DFT results

optB88-vdW gives a sheet of Mo5S6Se4 [Cm] (2 layers) a calculated band gap of 1.1 eV. DFT (r2SCAN) predicts that In2MnHf2S6 [C2/m] has a volume of 24 Å³ per atom. MACE-MPA-0 (machine-learned potential) predicts that Al3As2GaP2 [I4/mmm] has an elastic Debye temperature of 412.2 K. DFT (r2SCAN) predicts that a neutral Ag vacancy (site 1 of 5) in Ag14InSn [P4/mmm] (32-atom cell) has a mean outward shift of the defect site's first shell of neighbours of -0.047 Å and a largest shift of a host atom of 0.082 Å. DFT (PBEsol) gives the (001) surface plane of C3MoTi2 [Pnma] (thickness t = 4.6 Å) (remark: doubtful) a density of states within about 0.2 eV of the Fermi level of 0.613 states/eV per atom. HLE16 predicts that the (100) surface plane of ordered ZnS0.6Se0.4 [Imm2] (thickness t = 7.7 Å) has an ionization potential of 7.6 eV. LAK predicts that Ca3Ge2Ni7 [R-3m] has a density of states within about 0.4 eV of the Fermi level of 0.558 states/eV per atom. DFT (r2SCAN) gives H2HfSe2 [C2/m] a volume of 23 Å³ per atom. hybrid DFT (HSE06) gives the neutral Sc vacancy (14-fold site) in Sc3Se [P1] (simulation box of 32 atoms) a density of states within about 0.4 eV of the Fermi level of 0.791 states/eV per atom. DFT (r2SCAN) predicts that a Rh atom occupying a Mg lattice site (4-fold site) in Mg3Nb6O11 [P-3m1] (1/6 substitution) (remark: doubtful) has a largest spin moment on one atom of 1.683 μB. DFT (PBEsol) gives a neutral As-on-P antisite in AsHf4PSb2 [P-3m1] (simulation box of 32 atoms) a density of states within about 0.4 eV of the Fermi level of 0.248 states/eV per atom. DFT (r2SCAN) predicts that AgAu3Sn3 [R-3] has a density of states within about 0.4 eV of the Fermi level of 0.339 states/eV per atom, a shear modulus (Hill average) of 11.22 GPa, a Young's modulus (Hill average) of 31.84 GPa, an elastic constant C11 of 97.71 GPa, an elastic constant C12 of 68.81 GPa and an elastic constant C13 of 39.06 GPa. r²SCAN+SOC predicts that a neutral Pd-on-Cu antisite in PdCuSn4 [Fmmm] (24-atom cell, from the pure elements) (remark: doubtful: it includes the strain energy of another functional's geometry) has a defect formation energy of -1.3 eV. hybrid DFT (HSE06) gives the (101) surface plane of Ir2Ta [I41/amd] (thickness t = 7.7 Å) a calculated band gap of 0.0 eV. DFT (r2SCAN) predicts that a neutral Te-on-W antisite (next to 6 Se) in Se3TaTeW [P3m1] (pure-element reservoirs, 36-atom supercell) (remark: doubtful: it includes the strain energy of another functional's geometry) has a defect formation energy of 4.0 eV. hybrid DFT (HSE06) predicts that Co3IrMn4Rh4Si4 [P-43m] has a net moment of 1.3 μB per atom. SOGGA gives Ag2Ni6Pb11Sn [Pm] (remark: doubtful: it includes the strain energy of another functional's geometry) an energy of formation of 0.1 eV per atom. r²SCAN+SOC predicts that a neutral Ge vacancy in Ca2Ir2GeSi [P4mm] (24-atom cell) has a density of states within about 0.4 eV of the Fermi level of 0.476 states/eV per atom. DFT (r2SCAN) predicts that an O atom occupying a N lattice site in ordered Hf0.5Ti0.5N [R-3m] (1/14 substitution) has a density of states within about 0.4 eV of the Fermi level of 0.400 states/eV per atom. vdW-DF-C09 gives a neutral Ag-on-Au antisite (next to 6 Ag, 4 Au and 2 Ge) in Ag5Au6Ge [Immm] (simulation box of 36 atoms) a density of states within about 0.4 eV of the Fermi level of 0.301 states/eV per atom. DFT (r2SCAN) predicts that a neutral Sn interstitial in SnGe4Si7 [P3m1] (36-atom cell, from the pure elements) has a defect formation energy of 3.8 eV. optPBE-vdW gives a C atom occupying an O lattice site in scheelite-type zirconium silicate (1/16 substitution) a net spin moment of the cell of 2 μB and a largest spin moment on one atom of 0.739 μB. TASK gives a Hg atom occupying a Ga lattice site in TlSe-type In0.5Ga0.5Se [I4/mcm] (1/8 substitution) a density of states within about 0.4 eV of the Fermi level of 0.200 states/eV per atom. DFT (PBEsol) gives the (110) surface plane of AlIrMnNb [F-43m] (thickness t = 4.3 Å) a density of states within about 0.2 eV of the Fermi level of 1.023 states/eV per atom, a spin polarisation near the Fermi level of -32.69 % and a largest spin moment on one atom of 2.443 μB. DFT (PBEsol) gives GaOZr3 [Cmcm] an energy of formation of -1.5 eV per atom. TM gives the (110) surface plane of NbPdSi [Pnma] (thickness t = 9.7 Å) a calculated band gap of 0.0 eV. DFT (r2SCAN) predicts that the (110) surface plane of CaGeLi2 [Fm-3m] (thickness t = 6.9 Å) has a work function of 3.4 eV. PBEsol+DMFT predicts that CsSe2V [C2/c] has a largest lasting moment of a d shell in the paramagnet of 1.366 μB, a largest instantaneous moment of a d shell of 2.167 μB and a mass enhancement of the quasiparticles of 3.156. r²SCAN+D3(BJ)-ATM+SOC predicts that the (100) surface plane of GaIn5Y6 [Cmmm] (thickness t = 7.8 Å) has a density of states within about 0.2 eV of the Fermi level of 1.025 states/eV per atom. DFT (r2SCAN) predicts that the (010) surface plane of monoclinic scandium oxyfluoride [P21/c] (thickness t = 5.1 Å) has an electron affinity of 0.9 eV. DFT (PBEsol) predicts that stannite Cu2GeHgTe4 [I-42m] has a calculated gap between filled and empty levels of 0.000 eV. hybrid DFT (HSE06) predicts that Ru2Si2U [I4/mmm] (remark: not the ground state) has a net moment of 0.5 μB per atom.